Computed values

At the DFT-r2SCAN level, Ba-doped tetragonal (P42/nmc) HfO2 with Ba on 6.25% of cation sites and compensating vacancies on 3.12% of O sites (clamped to the polar phase's (111) plane at 0% biaxial strain, in its own lowest orientation, one quasi-random Hf30Ba2O62 cell) (remark: the same calculation in r2SCAN+rVV10 missed its lab check; the tetragonal cell is distorted, and is tetragonal only on average) shows an average clamped static dielectric constant of 28.9, a static κ normal to the film at fixed strain, fourfold axis about 55° off the film normal of 29.2, a minimum principal static dielectric constant (clamped, constant strain) of 22.9, an intermediate principal low-frequency dielectric constant at constant strain, ionic plus electronic of 29.9 and a highest principal static relative permittivity at constant strain of 33.8.